PBE0-D3(BJ) on r²SCAN+rVV10 geometries run on Hf2Si2O5N2 in non-crystalline form, reaction Si-N + H2 → Si-H + H-N of one molecule with one Si-N bond, at one 1.68 Å bond picked as typical, with the attacked Si bonded to 2 O and 2 N, and the leaving N to 2 Si and 1 Hf at angles of 126° and 134° to the bond (remark: not checked against measurements; a learned potential made the glass; the search is unsure in glasses with a metal) finished: energy of the molecule beside the bond before it reacts (relative to the free gas and the empty glass) = 0.84 eV
r²SCAN+rVV10 run on amorphous silicon oxycarbide with 9% C and no H (modelled as Si42C10O64), reaction Si-C + HCl → Si-Cl + H-C of one molecule with one Si-C bond, at one 1.89 Å bond picked as typical, with the attacked Si bonded to 3 O and 1 C, and the leaving C to 4 Si at angles of 107°, 114° and 117° to the bond (remark: not checked against measurements; the glass is a bond-switching model) finished: energy of the molecule beside the bond before it reacts (relative to the free gas and the empty glass) = 0.92 eV